Simulation summary

[RPBE//rev-vdW-DF2] cyclo[C(CHCH3)CHCHCHCHCH](ads) + O(ads) → cyclo[C(CHCH2)CHCHCHCHCH](ads) + OH(ads) on Mo(111) (remark: not checked against measurements): reaction energy with each species adsorbed separately = 0.26 eV
[rev-vdW-DF2 on r2SCAN+rVV10 geometries] PSG with a cation fraction P/(P + Si) of 1/9 (model Si32P4O74), reaction P-O + NH3 → P-NH2 + H-O of one molecule with one P-O bond, at one 1.56 Å bond picked as typical, with the attacked P bonded to 4 O, and the leaving O to 1 P and 1 Si at an angle of 143° to the bond (remark: the same calculation in r2SCAN+rVV10 missed its lab check on reaction energies; the glass is a bond-switching model): energy of the product minus that of the free molecule plus the empty glass = -0.01 eV